C [No. 227], hydrogen-vacancy pair (H<sub>i</sub>–Va<sub>C</sub>), charge -1, spin 1, about C3v symmetry, nucleus: C with 4 C at 1.53 to 1.54 Å, 2.43 Å from the atom with the most spin, mean of 3 alike by r²SCAN on HSE06 geometries (remark: in a test radical the isotropic part was over 25% off the all-electron value) → carbon-13 contact hyperfine coupling 14.4 MHz, dipolar ¹³C hyperfine coupling constant T (A∥ = a<sub>iso</sub> + 2T) 1.92 MHz
4H-CSi, vacancy-fluorine pair (Va<sub>Si</sub>–F<sub>C</sub>), 4H polytype, charge +2, spin 3/2, on the hexagonal site of Si and the quasi-cubic site of C, about Cs symmetry, nucleus: C with 3 Si at 1.84 to 1.85 Å, with the most spin, mean of 3 alike by r²SCAN on HSE06 geometries (remark: a state with opposed spins is lower; not HSE06's ground state; in a test radical the isotropic part was over 25% off the all-electron value) → carbon-13 contact hyperfine coupling 52.2 MHz, dipolar ¹³C hyperfine coupling constant T (A∥ = a<sub>iso</sub> + 2T) 21.7 MHz